Simulation summary

## Co1 Fe1 Ni1 [P3m1, No. 156]
MACE-MPA-0 (machine-learned potential) results
V/N: 11.3 Å³ per atom

## Cd2 Hg1 S2 Se1 [P3m1, No. 156]
Stillinger-Weber (force field) results
V/N: 25.9 Å³ per atom